DFT results

compound  system  theory  shortest intracluster Al–Al distance [angstrom]  shortest distance to a surface Se atom [angstrom]  Σq_Bader over the cluster atoms [e]  net spin magnetization of the cluster by Hirshfeld partitioning [μ_B]  adhesion energy from a single-point free-cluster reference at the supported geometry (positive if bound) [eV]
monolayer MoSe2 with an adsorbed Al_5 cluster  energetically preferred 3D or upright adsorption geometry  r²SCAN+rVV10  2.58  2.64  1.15  0.3  1.83